Calculated properties

formula, system, method, remark, result
gaseous Ta(tBu)Cl4, name: (tert-butyl)tetrachlorotantalum, ωB97M-V//ωB97X-D3(BJ), -, C 2p character of the orbital vacated on vertical ionization 49 %; Ta 5d character of the orbital vacated on vertical ionization 19 %; H 1s character of the orbital vacated on vertical ionization 16 %; Cl 3p character of the orbital vacated on vertical ionization 8 %; hole-orbital RMS radius (vertical ionisation) 1.9 Å
F-loss channel forming Zr(NH₂)⁻ in DEA to gaseous ZrF(NH₂), -, PBE0-D3(BJ)//ωB97X-D3(BJ), not checked against measurements; a ground state's spin is unsure, thermochemical threshold Eth(0 K) 6.14 eV
zinc-blende gallium arsenide, Mo interstitial, r2SCAN with HSE06 band edges, a lower state may be missing; such peaks were too low in GaN, PL band maximum ħω_max for radiative capture of a VBM hole in charge state 0 0.59 eV
polar orthorhombic (Pca21) ZrO2 with Y on 6.25% of the cation sites and compensating vacancies on 1.56% of the O sites, "(111) film at -1% biaxial strain, one quasi-random Zr30Y2O63 cell", DFT (LDA), not checked against measurements, "mean static dielectric constant at fixed strain 24.4; out-of-plane static relative permittivity of the film, strain-clamped 24.5; ⟨ε∞⟩ 5.40; κ along the long axis a (static, fixed strain) 20.5; static relative permittivity εr along the b axis at constant strain 25.5; εcc(0) at fixed strain, c being the polar axis 27.3"
N adatoms on the Si-terminated (011) surface of MnP-type RhSi (axes b < a < c), slab cell with a surface area of 1.58 nm², optB88-vdW//rev-vdW-DF2, not checked against measurements, "adsorbate formation energy averaged over the layer, 0.6 nm⁻², with the chemical potential set by N₂(g) 0.66 eV"
otherwise H-terminated Si(001)-(2×1) with nonrebonded SB steps, "reaction SiH2Cl* + H* → SiH2* + HCl(g) (elimination from an adsorbed fragment; the group's Cl leaves with the other site's H) at two neighbouring atoms of a step's edge (Si-SiH2Cl and Si-H), in-plane supercell area 4.73 nm²", transition-state theory on HSE06-D3(BJ)//r2SCAN+rVV10 with a ωB97M-V cluster correction, not checked against measurements; a lower path may exist; the products lie above the transition state, common logarithm of the reaction rate constant over the barrier (s⁻¹) at T = 400 °C -11.1; common logarithm of the reaction rate constant over the barrier (s⁻¹) at T = 600 °C -5.6; common logarithm of the reaction rate constant over the barrier (s⁻¹) at T = 800 °C -2.1; common logarithm of the reaction rate constant over the barrier (s⁻¹) at T = 1000 °C 0.2
a-Si₃N₄ slab terminated by NH₂ (4.3 nm⁻²) and NH (4.3 nm⁻²), "reaction [C8H17O3P]H* + MoCl5 → [C8H17O3P]MoCl4* + HCl at a full inhibitor layer of octylphosphonic acid (bound by OctPO3H2 + NH2* → PC8H18O3* + NH3; 4.3 per nm²), less one molecule per cell,, surface cell area 1.16 nm², p = 10 Pa", transition-state theory on optB88-vdW//r2SCAN+rVV10, not checked against measurements; a chelated product may be lower; an unconfirmed saddle; its edge-sharing tetrahedra may be unusually reactive; one patch of a glass that a learned potential made; the reference layer relaxed to a lower form; the separated products may be too high; the slab has a lower form; with estimated vibrations, "common logarithm of the net per-site reaction rate in s⁻¹ at 250 °C, competition from other reactions ignored -4.4; common logarithm of the net per-site reaction rate in s⁻¹ at 400 °C, competition from other reactions ignored -3.6; common logarithm of the net per-site reaction rate in s⁻¹ at 550 °C, competition from other reactions ignored -3.1"
gaseous IrHCl3, name: trichlorohydridoiridium, ωB97X-D3(BJ), -, Ir Hirshfeld charge 0.33 e; H Hirshfeld charge 0.04 e; lowest net atomic charge on Cl from Hirshfeld population analysis -0.15 e; maximum Cl partial atomic charge (Hirshfeld) -0.07 e; Hirshfeld spin on Ir 0.61; Hirshfeld spin on H -0.01